Compound, Space group, System, Method, Remark, ¹⁷⁷Hf isotropic hyperfine parameter a_iso [MHz], ¹⁷⁷Hf anisotropic hyperfine parameter b (A∥ = a + 2b) [MHz]
HZO (HfZrO4), Pc, "(Ta_Hf–N_O) defect complex, polar orthorhombic phase, Hf and Zr in alternate (001) planes, charge -1, spin 1/2, on the O site with 2 Hf and 2 Zr at a mean 2.19 Å, about C1 symmetry, nucleus: Hf with 7 O at 2.03 to 2.29 Å, 3.82 Å from the atom with the most spin", r²SCAN on HSE06 geometries, hardly checked against measurements for such a metal; the isotropic part lacks core polarization, 2.25, 0.45
HfO2, Pca21, "F on O's site next to Zr on Hf's site, charge 0, spin 1/2, on the O site with 3 Hf at a mean 2.10 Å, about C1 symmetry, nucleus: Hf with 7 O at 2.05 to 2.20 Å, 3.35 Å from the atom with the most spin", DD-PBE0 on HSE06 geometries, hardly checked against measurements for such a metal; the electron may be partly the host's own; the isotropic part lacks core polarization, -5.47, 0.97